Computed values

We ran MS0 on NiCo2Ir12 (I4/m) and found that its electronic density of states near the Fermi level (within about 0.4 eV) is 0.884 states/eV per atom, its spin polarization P close to the Fermi level is 0.92 % and its maximum site-projected spin moment is 1.971 μB.
When Y4PdAu2Zn (R-3m) is calculated with DFT (PBEsol), the ΔHf is -0.74 eV/atom.
When SrAg2SnS3Se (P2) is calculated with GW (G0W0@r2SCAN), the strong-absorption onset (α = 10 μm⁻¹) is 2.906 eV, the optical reflectivity at a wavelength of 589 nm is 21.55 %, the n(589 nm) is 2.732, the extinction coefficient κ (λ = 589 nm) is 0.019, the n(193 nm) is 2.358 and the extinction coefficient κ (λ = 193 nm) is 1.689.
When In2S2Se (R-3m) is calculated with rev-vdW-DF2 (remark: without LO-TO splitting), the highest Γ-point phonon frequency is 273 cm^-1.
We ran DFT-LDA on In4P2BiSb (Pmm2) and found that its V/N is 29.9 Å³/atom.
When MAX-phase AlHf2C is calculated with PET-MAD-S 1.6 (machine-learned potential), the Hill shear modulus is 112.9 GPa, the Young's modulus E in the Hill approximation is 263.9 GPa, the elastic stiffness c11 is 291.4 GPa, the elastic stiffness c12 is 49.65 GPa, the elastic stiffness c13 is 65.90 GPa and the elastic stiffness c33 is 250.2 GPa.
We ran DFT (PBEsol) on Zn4MgSSe4 (R3m) (+1.5% biaxial strain in the (10-10) plane, other dimensions held) and found that its calculated minimum direct band gap is 1.227 eV.
We ran HSE06+D3(BJ) on AlSe2 (P1) and found that its calculated minimum direct band gap is 2.216 eV.
When inverse spinel magnesium orthotitanate (Imma) (+3% biaxial strain in the (001) plane, other dimensions held) is calculated with B3LYP, the calculated minimum direct band gap is 4.538 eV.
When a sheet of Ge2S3Te (-0.8% biaxial strain in its plane) is calculated with DFT (PBEsol), the calculated VBM–CBM gap is 0.00 eV.
When PdAu3Ga6 (P3m1) is calculated with MACE-MPA-0 (machine-learned potential) (remark: without LO-TO splitting), the highest Γ-point phonon frequency is 171 cm^-1.
We ran DFT (PBEsol) on Al3GaSc3P7 (R3m) and found that its electron effective mass m* is 2.20 m_e.
When sodium hexafluoroiridate(IV) (P-31m) is calculated with MS-B86bl, the calculated VBM–CBM gap is 0.24 eV.
We ran HSE06 hybrid DFT on AgSe (I4/m) (+2.4% uniaxial strain along [001]) and found that its calculated VBM–CBM gap is 0.00 eV.
When Zr2Mo2S5Te3 (P3m1) is calculated with rVV10, the elastic stiffness c33 is 53.89 GPa, the elastic stiffness c44 is 7.66 GPa and the Hill-averaged Poisson ratio is 0.343.
When Bi2PdSrO6 (R3) is calculated with HSE06 hybrid DFT, the calculated minimum direct band gap is 2.236 eV and the mh* (harmonic average over directions) is 4.540 m_e.